DFT results

## SnSi4C2Ge3 (No. 8)
TASK results
density of states within about 0.4 eV of the Fermi level: 0.118 states/eV per atom

## Sc2CuS, (110) film, about 10 Å thick (on the ordered crystal's own axes), with Lu for the outermost Sc
GGA-PBEsol results
work function: 3.1 eV

## C15 ThOs2, Pt dopant on an Os site (Pt_Os), 1 in 16
HSE results
density of states within about 0.4 eV of the Fermi level: 0.667 states/eV per atom

## CsCl2 (I4/mmm), Ba substituting for Cs, 1 in 10
HSE results
remark: doubtful: the cell's symmetry or starting geometry may have kept it from a lower structure
mean distance from the doped site to its 9 nearest neighbours: 3.516 Å

## FeN2(010) surface (No. 58), 4.6 Å film
PBEsol+DMFT results
largest lasting moment of a d shell in the paramagnet: 1.666 μB
largest instantaneous moment of a d shell: 2.141 μB

## Mg3Ag4Al (No. 166), neutral antisite Al on the Ag sublattice (Al_Ag) (next to 6 Ag, 1 Al and 7 Mg), 32-atom cell
optPBE-vdW results
density of states within about 0.4 eV of the Fermi level: 0.257 states/eV per atom

## Pd8GaTe2 (No. 2), In dopant on a Pd site (In_Pd) (next to 8 Pd and 3 Te), 1 in 24
r²SCAN results
density of states within about 0.4 eV of the Fermi level: 0.409 states/eV per atom

## Gd5Se2O10Br3 (No. 12), Sb dopant on a Se site (Sb_Se), 1 in 4
GGA-PBEsol results
lattice constant a: 12.30 Å
lattice constant b: 5.477 Å
lattice constant c: 10.09 Å
mean distance from the doped site to its 3 nearest neighbours: 1.968 Å
change in volume per atom: 0.843 %

## Ti2TaNi2Al5(100) surface (No. 127), 4.3 Å film
r²SCAN results
surface energy: 1.9 J/m²

## Li10CuAgO8 (No. 12)
HSE results
onset of strong absorption (10 per μm): 3.293 eV
reflectance at 589 nm: 11.52 %
refractive index at 589 nm: 2.027
extinction coefficient at 589 nm: 0.000
refractive index at 193 nm: 1.309
extinction coefficient at 193 nm: 0.572

## Ca2Rh3Al (No. 166), neutral antisite Al on the Ca sublattice (Al_Ca), 24-atom cell, from the pure elements
PET-OMat-S (machine-learned potential) results
defect formation energy: 0.3 eV

## Nb3MoCN2(010) surface (No. 71), 10.9 Å film
HSE results
calculated band gap: 0.0 eV